Calculated properties

3C-SiC, silicon vacancy (VSi), 3C polytype, charge -1, spin 3/2, about Td symmetry, nucleus: Si with 4 C at 1.88 to 1.89 Å, 3.58 Å from the atom with the most spin, mean of 6 alike by HSE06 (remark: the isotropic part lacks core polarization) => ²⁹Si A-tensor principal component of least magnitude 0.24 MHz, intermediate-magnitude principal value of the ²⁹Si hyperfine tensor 0.53 MHz, largest-magnitude principal value of the ²⁹Si hyperfine tensor 0.68 MHz
diamond cubic Si, iridium in an interstitial position (Irᵢ), charge 0, spin 1/2, about Cs symmetry, nucleus: Si with 4 Si at 2.33 to 2.52 Å and 1 Ir at 2.44 Å, 3.96 Å from the atom with the most spin, mean of 2 alike by HSE06 (remark: the isotropic part lacks core polarization) => ²⁹Si A-tensor principal component of least magnitude 2.03 MHz, intermediate-magnitude principal value of the ²⁹Si hyperfine tensor 9.76 MHz, largest-magnitude principal value of the ²⁹Si hyperfine tensor 10.5 MHz
alpha-quartz SiO₂ (P3₂21, no. 154), platinum in an interstitial position (Ptᵢ), charge +1, spin 1/2, about C2 symmetry, nucleus: Si with 4 O at 1.59 to 1.67 Å, 2.78 Å from the atom with the most spin, mean of 2 alike by HSE06 (remark: the isotropic part lacks core polarization) => ²⁹Si A-tensor principal component of least magnitude 1.99 MHz, intermediate-magnitude principal value of the ²⁹Si hyperfine tensor 3.17 MHz, largest-magnitude principal value of the ²⁹Si hyperfine tensor 3.44 MHz
beta-Si₃N₄, oxygen–oxygen defect pair (Oᵢ–O_N), charge 0, spin 1/2, on the N site with 3 Si at a mean 1.73 Å, about Cs symmetry, nucleus: Si with 4 N at 1.73 to 1.77 Å, 2.49 Å from the atom with the most spin by HSE06 (remark: the isotropic part lacks core polarization) => ²⁹Si A-tensor principal component of least magnitude -2.00 MHz, intermediate-magnitude principal value of the ²⁹Si hyperfine tensor -2.04 MHz, largest-magnitude principal value of the ²⁹Si hyperfine tensor -3.76 MHz
sinoite (Si₂N₂O), titanium at the silicon position (TiSi), charge -1, spin 1/2, about C1 symmetry, nucleus: Si with 1 O at 1.64 Å and 3 N at 1.67 to 1.75 Å, 2.99 Å from the atom with the most spin by HSE06 (remark: the isotropic part lacks core polarization) => ²⁹Si A-tensor principal component of least magnitude -18.2 MHz, intermediate-magnitude principal value of the ²⁹Si hyperfine tensor -18.9 MHz, largest-magnitude principal value of the ²⁹Si hyperfine tensor -21.4 MHz